First-principles data

According to optB86b-vdW, ScHfP2 (space group R-3m) has a density of states within about 0.2 eV of the Fermi level of 0.360 states/eV per atom and a mean Fermi velocity of 6.701 10⁵ m/s.
According to r²SCAN, the (100) surface of Cu8Ge (space group I4/mmm) (3.8 Å film) (remark: doubtful) has a density of states within about 0.2 eV of the Fermi level of 0.352 states/eV per atom.
At the r2SCAN+SOC level, a (010) slab of orthorhombic Au₄Pd₃ (space group Immm, No. 71) (film 3.9 angstroms in thickness) shows a density of states within about 0.2 eV of the Fermi level of 0.662 states/eV per atom.
According to DFT-LDA, L12 ZnCu₃ has a density of states within about 0.2 eV of the Fermi level of 0.288 states/eV per atom and a mean Fermi velocity of 10.74 10⁵ m/s.
At the vdW-DF level, a slab model of the (110) surface of Au₄ScCa (ca. 10 Å thick, outermost gold exchanged for copper) shows a density of states within about 0.2 eV of the Fermi level of 0.571 states/eV per atom.
According to HSEsol, cubic Ru₂GeSi (space group Fm-3m, No. 225) has a density of states within about 0.2 eV of the Fermi level of 0.123 states/eV per atom.
At the r2SCAN+SOC level, the (110) surface of Rb2TcCl2I4 (space group C2/m) (12.2 Å film) shows a density of states within about 0.2 eV of the Fermi level of 1.212 states/eV per atom.
At the optB88-vdW level, the (100) surface of PdZrAs2 (space group P4/nmm) (9.7 Å film) shows a density of states within about 0.2 eV of the Fermi level of 0.597 states/eV per atom.
At the GGA-PBEsol level, a (11-20) slab of hexagonal AlMoTiC (space group P6₃mc, No. 186) (film 7.5 angstroms in thickness) shows a density of states within about 0.2 eV of the Fermi level of 0.598 states/eV per atom.
At the vdW-DF-cx level, a (110) film of MgY2Au (about 8 Å thick, with Hg for the outermost Au) shows a density of states within about 0.2 eV of the Fermi level of 1.345 states/eV per atom.
At the HSE level, a (11-20) slab of trigonal In₂AuNiPd (space group P3m1, No. 156) (film 4.4 angstroms in thickness) shows a density of states within about 0.2 eV of the Fermi level of 0.354 states/eV per atom.
According to DFT-LDA, rhombohedral Cu₂Sb₃ (space group R-3c, No. 167) has a density of states within about 0.2 eV of the Fermi level of 0.352 states/eV per atom.
According to r2SCAN+SOC, a (110) slab of tetragonal BiCa₂As (space group P4/mmm, No. 123) (film 10.0 angstroms in thickness) (remark: doubtful) has a density of states within about 0.2 eV of the Fermi level of 0.711 states/eV per atom.
According to r2SCAN+rVV10, a (001) slab of cubic GaV₄S₈ (film 14.3 angstroms in thickness) has a density of states within about 0.2 eV of the Fermi level of 0.565 states/eV per atom.
According to BEEF-vdW, the (11-20) surface of Ge3C (space group R-3m) (9.1 Å film) has a density of states within about 0.2 eV of the Fermi level of 0.337 states/eV per atom.
According to mBEEF, 6R-CaSi2 (space group R-3m) has a density of states within about 0.2 eV of the Fermi level of 0.137 states/eV per atom.
According to GGA-PBEsol, the (110) surface of TiTaMoAl (space group P4mm) (6.9 Å film) has a density of states within about 0.2 eV of the Fermi level of 1.041 states/eV per atom.
According to HSE, a (001) slab of tetragonal Pd₄Mn (space group I4/m, No. 87) (film 7.8 angstroms in thickness) (remark: not the ground state) has a density of states within about 0.2 eV of the Fermi level of 0.330 states/eV per atom, a spin polarisation near the Fermi level of -23.74 % and a largest spin moment on one atom of 4.536 μB.
At the r2SCAN+rVV10 level, a (100) slab of tetragonal ScGeSe (space group P4/nmm, No. 129) (film 5.5 angstroms in thickness) (remark: doubtful) shows a density of states within about 0.2 eV of the Fermi level of 0.376 states/eV per atom.
At the r²SCAN level, MgHf2Pt4Zn (space group R-3m) shows a density of states within about 0.2 eV of the Fermi level of 0.459 states/eV per atom.
According to r²SCAN, the (110) surface of CaLaNiCu (space group Amm2) (4.3 Å film) has a density of states within about 0.2 eV of the Fermi level of 0.926 states/eV per atom.
At the TM level, a slab model of the (10-10) surface of PbZnYb (ca. 8 Å thick, outermost zinc exchanged for mercury) (remark: doubtful) shows a density of states within about 0.2 eV of the Fermi level of 0.528 states/eV per atom.
At the BEEF-vdW level, orthorhombic Co₂TaB₄ (space group Immm, No. 71) shows a density of states within about 0.2 eV of the Fermi level of 0.288 states/eV per atom.
According to HSE, a (010) slab of orthorhombic In₃Mg₂Ca₃ (space group Immm, No. 71) (film 9.8 angstroms in thickness) has a density of states within about 0.2 eV of the Fermi level of 0.386 states/eV per atom.